First-principles data

Crystal & System & Functional & Remark & Infrared intensity per cell for polarization perpendicular to the surface [km/mol] \\
\hline
alpha-cristobalite SiO$_{2}$ (101) surface carrying 4.9 × 10¹⁴ single silanols/cm² & band of the umbrella of CH3 bonded to N (4 modes per cell) at the reacting site after the step O-Mo(NMe2)3* → O-MoH(NMe2)2* + MeN=CH2 (earlier: Mo(NMe2)4 binds at O-H and loses NMe2 as HNMe2), 1.6 nm² surface cell & DFT (PBEsol) & not checked against measurements; the product may have lower forms & 2.3 \\